Computed values

At the r2SCAN+rVV10 level, the reaction [C6H4N3]* + RuO4 → [C6H4N3]O2RuO2* at a full inhibitor layer of benzotriazole (bound by benzotriazole + OH* → C6H4N3* + H2O; 2.1 per nm²) on amorphous SiO2 with 4.1 OH per nm² (1.45 nm² cell) (remark: one patch of a glass that a learned potential made; the slab has a lower form) shows a reacting C-O distance at the transition state (shorter of two) of 1.94 Å and a reacting C-O distance at the transition state (longer of two) of 2.09 Å. At the r2SCAN+rVV10 level, the reaction N-[C4H8O]* + Hf(OtBu)4 → N-Hf(OtBu)3* + [C4H8O]OtBu* (Hf(OtBu)4 = tetrakis(tert-butoxo)hafnium) at a full inhibitor layer of butanal (bound by butanal → C4H8O*; 0.9 per nm²) on a-Si3N4 slab terminated by NH2 (4.3 nm⁻²) and NH (4.3 nm⁻²) (surface cell area 1.16 nm²) (remark: an unconfirmed saddle; one patch of a glass that a learned potential made; the slab has a lower form) shows a reacting C-O distance at the transition state of 2.57 Å, a reacting Hf-N distance at the transition state of 2.24 Å, a reacting C-N distance at the transition state of 2.75 Å and a reacting Hf-O distance at the transition state of 2.09 Å.